crystal & method & remark & result \\
\hline
crystalline WZrC2 deposited on Al2O3 & DFT (r2SCAN) & a learned potential made the glass & electrode work function (WF) after interface cleavage 3.404 eV; rigid work of separation 1.471 J m-2 \\
Pb3Mo deposited on Al2O3 & DFT (r2SCAN) & a learned potential made the glass & electrode work function (WF) after interface cleavage 3.889 eV; rigid work of separation 0.263 J m-2 \\
largely disordered IrMg on amorphous HfO2 with 4.5 O/nm² between them & DFT (r2SCAN) & a learned potential made the glass & electrode work function (WF) after interface cleavage 4.260 eV \\
largely disordered Au3Lu on amorphous Al2O3 with 4.5 O/nm² between them & DFT (r2SCAN) & a learned potential made the glass & electrode work function (WF) after interface cleavage 4.474 eV \\
crystalline Zr3HfN4 deposited on ZrO2, interfacial oxygen 7 nm⁻² & DFT (r2SCAN) & a learned potential made the glass & electrode work function (WF) after interface cleavage 5.045 eV \\
W deposited on Al2O3 & DFT (r2SCAN) & a learned potential made the glass & electrode work function (WF) after interface cleavage 4.405 eV; rigid work of separation 2.442 J m-2 \\
Mo3Ru deposited on ZrO2 & DFT (r2SCAN) & a learned potential made the glass & electrode work function (WF) after interface cleavage 4.134 eV; rigid work of separation 2.948 J m-2 \\
crystalline Ta3Os deposited on HfSiO4, interfacial oxygen 4.5 nm⁻² & DFT (r2SCAN) & a learned potential made the glass & electrode work function (WF) after interface cleavage 4.821 eV; rigid work of separation 1.638 J m-2 \\
crystalline Re3Ni on amorphous HfSiO4 with 7 O/nm² between them & DFT (r2SCAN) & a learned potential made the glass & electrode work function (WF) after interface cleavage 5.755 eV; rigid work of separation 0.988 J m-2 \\
largely disordered BeW deposited on HfO2, interfacial oxygen 2 nm⁻² & DFT (r2SCAN) & a learned potential made the glass & electrode work function (WF) after interface cleavage 4.608 eV; rigid work of separation 2.544 J m-2 \\
Tc3Zr deposited on Al2O3 & DFT (r2SCAN) & a learned potential made the glass & electrode work function (WF) after interface cleavage 3.860 eV; rigid work of separation 2.585 J m-2 \\
largely disordered Ba3Pt deposited on Al2O3, interfacial oxygen 2 nm⁻² & DFT (r2SCAN) & a learned potential made the glass & electrode work function (WF) after interface cleavage 2.462 eV; rigid work of separation 2.520 J m-2 \\